Task: estimate the r2SCAN+rVV10 result for a surface Al atom (bonded to 4 Al, and to Cl and W of the adsorbate; 1.2 Å above the adsorbate-free surface's top heavy atom) beside the adsorbed product of the step WCl4* → WCl3* + Cl* (earlier: WCl5 dissociates at its bond to Cl) on clean Al(111) surface (at a coverage of 0.91/nm²) (remark: the product may have lower forms).
Answer: shortest Al–Al bond 2.66 angstrom, maximum Al–Al bond length 2.74 angstrom, d(Al–Cl_ads) 2.23 angstrom and d(Al–W_ads) 2.66 angstrom